Compound  Symmetry  System  Method  Remark  Result
Ag2Cu2TeO6  C2/m  (010) surface, 8.8 Å film  HSEsol  not the ground state; doubtful: this k-mesh is coarse for a metal  electron affinity (EA) 4.10 eV
V2ZnN  R-3m  -  PET-OMat-S (machine-learned potential)  -  E_form -0.66 eV/atom
SnTiS2Te2  Imm2  -  PET-MAD-S 1.6 (machine-learned potential)  -  E_form -0.73 eV/atom
MgIn9Ga2  P4/mmm  Tl-on-Ga substitution, site fraction 1/4  DFT (PBEsol)  -  ΔE_sub -0.01 eV
Ni4Te3SO4  I4mm  -  OFR2  -  calculated VBM–CBM gap 0.00 eV
Cu4Si2SeS5  Cm  -  r2SCAN meta-GGA  -  E_form -0.53 eV/atom
rutile SnO2  P42/mnm  As substituting for O, 1 in 16  HSE06 hybrid DFT  -  lattice parameter along the a axis 4.880 Å; c 3.244 Å; average distance from the impurity site to the 3 nearest atoms 2.437 Å; change in average atomic volume 7.084 %
TaGe2  P3_212  Zn-on-Ge substitution, site fraction 1/18  SevenNet-0 (machine-learned potential)  -  ΔE_sub 0.36 eV
YPt4Ga2Al  R-3m  In-on-Al substitution, site fraction 1/4  r2SCAN meta-GGA  doubtful: two programs disagree under PBEsol  ΔE_sub 1.98 eV
V2Se3  Cm  -  HSE06 hybrid DFT  -  calculated max. energy gap near E_F 1.068 eV; calculated E_gap (HOMO-LUMO) 1.068 eV
NaRaIrH6(110) slab  F-43m  11.2 Å slab  PET-MAD-S 1.6 (machine-learned potential)  -  surface formation energy 0.36 J m-2
ScRhNi2B  P4/mmm  neutral B vacancy, 30-atom host supercell  HSE06 hybrid DFT  -  average DOS within approximately ±0.4 eV of the Fermi level 0.345 states/eV per atom